We ran DFT-r2SCAN on MgCu2-type ZrV2 and found that its energy of formation is 0.06 eV/atom. When Cs3As5O9 (P31m) is calculated with DFT-r2SCAN, the energy of formation is -1.54 eV/atom. When La2Co2GeSi (P4/nmm) (treated as non-magnetic) is calculated with DFT-r2SCAN, the energy of formation is -0.58 eV/atom. When NaVN2 (P4/nmm) is calculated with DFT-r2SCAN, the energy of formation is -0.91 eV/atom. We ran vdW-DF-cx on La2BiI2 (P-3m1) and found that its energy of formation is -1.31 eV/atom. We ran DFT-r2SCAN on LaCo2Ga8 (Pbam) and found that its energy of formation is -0.36 eV/atom. When HfOSe (P4/nmm) is calculated with r²SCAN+rVV10, the energy of formation is -2.65 eV/atom. We ran DFT-r2SCAN on NpSb2 (Cmce) and found that its energy of formation is -0.74 eV/atom. When BaZrTeO6 (P312) is calculated with DFT-r2SCAN, the energy of formation is -2.53 eV/atom. We ran DFT-r2SCAN on otavite (CdCO3) (R-3c) and found that its energy of formation is -1.50 eV/atom. Measurements on CdCO3 (R-3c) find a formation enthalpy of -747 kJ/mol, or -1.55 eV/atom (G0_1, 298 K). When Nb4CuSn2Si (I4/mcm) is calculated with DFT-r2SCAN, the energy of formation is -0.38 eV/atom. When AgPb3Se4 (I4/mcm) is calculated with r²SCAN+rVV10, the energy of formation is -0.47 eV/atom.